DFT results

amorphous SiO2 with a surface concentration of 1.4 free –OH sites/nm², etch step (*O)3SiF + HF(g) + NH3(g) → (*O)2SiF2 + *OH + NH3(g) (HF breaking the Si-O back bond, with NH3 as the proton's relay), Si site with initial bond lengths Si-F 1.58 Å and Si-O 1.62, 1.64, 1.66 Å, breaking the 1.66 Å bond, 1.45 nm² cell
functional: HSE06-D3(BJ)//r2SCAN+rVV10 with a ωB97M-V cluster correction
remark: r2SCAN+rVV10 missed its lab check on barriers; a barrierless path may exist; a higher saddle may lie on the way; one patch of a glass that a learned potential made; one site of one small amorphous model; the saddle covers only a later part of the step; the saddle covers only part of the step; the surface is metastable, as it has a lower form
backward barrier from the surface-bound products: 0.98 eV

fluorinated monoclinic HfO2(-111) surface with 18.3 F atoms per nm², one impact of a neutral 25 eV Xe atom, polar angle 0°, aim 0.1 Å from highest Hf, trajectory clearing F at 1.8 Å above the top by 0.54 Å and Hf at the top by 0.10 Å, T_slab = 0 K
functional: RPBE on r2SCAN geometries
remark: not checked against measurements; one trajectory, not a mean
net energy change of the relaxed slab plus any departed species at rest, relative to the pristine slab and the free projectile: 1.50 eV